When L12 Cu3Fe is calculated with EAM (force field) (remark: not the ground state; without LO-TO splitting), the highest-frequency Γ mode without LO–TO splitting is 273 1/cm. When trigonal C8Si5Zr3 (P3m1, #156) (ε_[0001] = +2%, uniaxial) is calculated with DFT-PBE (remark: without LO-TO splitting), the highest-frequency Γ mode without LO–TO splitting is 826 1/cm.